{"formula": "ordered Cd0.5Zn0.5Se", "sg": "#115", "xc": "HSE06", "formation energy [eV per atom]": -0.80}
{"formula": "Ba4SnS5", "sg": "#79", "xc": "G0W0@r2SCAN", "theoretical electronic energy gap Eg in the G0W0 approximation [eV]": 3.13}
{"formula": "ordered Mn2Ga0.5Al0.5", "sg": "#2", "xc": "r2SCAN", "calculated density [g/cm³]": 6.09, "formation energy with respect to competing phases [meV/atom]": 33, "crystal binding energy relative to isolated atoms [eV per atom]": 3.41, "DOS(EF) [per eV per atom]": 0.61}
{"formula": "GaAlAsP", "sg": "#160", "case": "substitutional Ti on the Al site (TiAl)", "xc": "the study of a defect (r2SCAN, against HSE06's band edges)", "energy of formation of the defect with the Fermi energy at the gap centre, in the growth limit that favours it [eV]": 2.08}
{"formula": "Cu2InAlSe2S2", "sg": "#1", "xc": "r2SCAN", "formation energy [eV per atom]": -0.73}
{"formula": "LiTiVO4", "sg": "#95", "xc": "r2SCAN+U", "elastic shear modulus [GPa]": 73, "Young's modulus [GPa]": 185}
{"formula": "Re2B3", "sg": "P63/mmc", "case": "(10-11) surface", "xc": "r2SCAN", "γ_surf [J/m²]": 3.64}
{"formula": "K2CuTaSe4", "sg": "#70", "xc": "r2SCAN", "theoretical smallest valence-to-conduction band separation at the same k-point [eV]": 2.30}